AgInSnS4 [Imma, #74] by r²SCAN+rVV10 → volumetric mass density 4.99 g/cm³, decomposition energy ΔEd (compound minus competing phases) -30 meV/atom, E_coh per atom 3.66 eV/atom [observed: AgInSnS4 (spinel, Fd-3m): density = 4.923 g/cm³ (X-ray density)]
Ba4Cu3Mn2O4S4 [Ibam, #72] by DFT (r2SCAN) → volumetric mass density 5.69 g/cm³, decomposition energy ΔEd (compound minus competing phases) 73 meV/atom, E_coh per atom 4.75 eV/atom, DOS at EF 0.13 per eV per atom
lithium orthoplumbate (Li4PbO4) [Cmcm, #63] by DFT (r2SCAN) → volumetric mass density 5.08 g/cm³, decomposition energy ΔEd (compound minus competing phases) -13 meV/atom, E_coh per atom 4.02 eV/atom [observed: density = 4.98 g/cm³ (orthorhombic)]
SrSi2O5 [C2/c, #15] by DFT (r2SCAN) → volumetric mass density 3.32 g/cm³, decomposition energy ΔEd (compound minus competing phases) 28 meV/atom, E_coh per atom 6.32 eV/atom
Y3GaO [Pnma, #62] by DFT (r2SCAN) → volumetric mass density 5.51 g/cm³, decomposition energy ΔEd (compound minus competing phases) 63 meV/atom, E_coh per atom 5.16 eV/atom, DOS at EF 0.44 per eV per atom
MnP-type iridium monosilicide by DFT (r2SCAN) → volumetric mass density 12.95 g/cm³, decomposition energy ΔEd (compound minus competing phases) -28 meV/atom, E_coh per atom 6.63 eV/atom, DOS at EF 0.35 per eV per atom [observed: density = 13.065 g/cm³ (X-ray)]
LaCu6Ag6 [Immm, #71] by DFT (r2SCAN) → volumetric mass density 9.33 g/cm³, decomposition energy ΔEd (compound minus competing phases) 52 meV/atom, E_coh per atom 3.46 eV/atom, DOS at EF 0.36 per eV per atom
Li2HfWO6 [R3, #146] by DFT (PBEsol) → volumetric mass density 7.40 g/cm³, decomposition energy ΔEd (compound minus competing phases) 38 meV/atom
Nb8Os [I4/mmm, #139] by DFT (r2SCAN) → volumetric mass density 9.86 g/cm³, decomposition energy ΔEd (compound minus competing phases) 12 meV/atom, E_coh per atom 6.72 eV/atom, DOS at EF 0.93 per eV per atom
SmTh3Sn12 [P4/mmm] by DFT (r2SCAN) → volumetric mass density 8.86 g/cm³, decomposition energy ΔEd (compound minus competing phases) 29 meV/atom, DOS at EF 0.60 per eV per atom
KNb4O5F [P4/mmm, #123] by DFT (r2SCAN) → volumetric mass density 5.83 g/cm³, decomposition energy ΔEd (compound minus competing phases) -22 meV/atom, E_coh per atom 6.33 eV/atom, DOS at EF 0.18 per eV per atom
hcp scandium by rev-vdW-DF2 → volumetric mass density 3.12 g/cm³, decomposition energy ΔEd (compound minus competing phases) 0 meV/atom, DOS at EF 1.98 per eV per atom [observed: density = 3 g/cm³ (hcp)]
ScNi2Si3 [I4/mmm] by DFT (r2SCAN) → volumetric mass density 4.87 g/cm³, decomposition energy ΔEd (compound minus competing phases) 12 meV/atom, E_coh per atom 5.23 eV/atom, DOS at EF 0.37 per eV per atom
Pr2HgO2 [I4/mmm, #139] by DFT (r2SCAN) → volumetric mass density 7.93 g/cm³, decomposition energy ΔEd (compound minus competing phases) 5 meV/atom, DOS at EF 0.29 per eV per atom
Ca2FeO3Br [P4/nmm, #129] by DFT (r2SCAN) → volumetric mass density 3.97 g/cm³, decomposition energy ΔEd (compound minus competing phases) -3 meV/atom, E_coh per atom 5.19 eV/atom
magnesium thioindate (MgIn2S4) [Fd-3m, #227] by r²SCAN+rVV10 → volumetric mass density 4.07 g/cm³, decomposition energy ΔEd (compound minus competing phases) -10 meV/atom, E_coh per atom 3.83 eV/atom [observed: density = 4.132 g/cm³ (spinel, X-ray density)]
CaAs2O6 [P-31m, #162] by r²SCAN+rVV10 → volumetric mass density 4.64 g/cm³, decomposition energy ΔEd (compound minus competing phases) -84 meV/atom, E_coh per atom 4.83 eV/atom
FeSi-type cobalt monosilicide by DFT (r2SCAN) → volumetric mass density 6.86 g/cm³, decomposition energy ΔEd (compound minus competing phases) -104 meV/atom, E_coh per atom 5.18 eV/atom, DOS at EF 0.14 per eV per atom [observed: density = 6.65 g/cm³ (cubic)]
Co9S8 [Fm-3m] by DFT (r2SCAN) → volumetric mass density 5.69 g/cm³, decomposition energy ΔEd (compound minus competing phases) 50 meV/atom, E_coh per atom 4.32 eV/atom, DOS at EF 0.30 per eV per atom [observed: density = 5.22 g/cm³ (cobalt pentlandite, from X-ray cell, natural mineral), cohesive energy = 4.23 eV per atom]
La7Ni3 [P6_3mc, #186] by DFT (r2SCAN) → volumetric mass density 6.71 g/cm³, decomposition energy ΔEd (compound minus competing phases) -7 meV/atom, E_coh per atom 4.35 eV/atom, DOS at EF 0.95 per eV per atom
Li2ZrWO6 [R3, #146] by DFT (PBEsol) → volumetric mass density 5.98 g/cm³, decomposition energy ΔEd (compound minus competing phases) 44 meV/atom
B2 PdIn by DFT (r2SCAN) → volumetric mass density 10.53 g/cm³, decomposition energy ΔEd (compound minus competing phases) 6 meV/atom, E_coh per atom 3.82 eV/atom, DOS at EF 0.31 per eV per atom
BiOS [Cmce, #64] by r²SCAN+rVV10 → volumetric mass density 7.86 g/cm³, decomposition energy ΔEd (compound minus competing phases) 115 meV/atom, E_coh per atom 3.71 eV/atom
Cu2HgSnTe4 [I-42m, #121] by r²SCAN+rVV10 → volumetric mass density 6.68 g/cm³, decomposition energy ΔEd (compound minus competing phases) 2 meV/atom, E_coh per atom 2.98 eV/atom, DOS at EF 0.03 per eV per atom [observed: density = 6.81 g/cm³ (tetragonal, calculated from X-ray cell)]